ScSbNi₂O₆ in R3, (112̄0) biaxial strain, ε = -1.5% by EV93 (remark: not the ground state) → net magnetic moment 0.40 μB/atom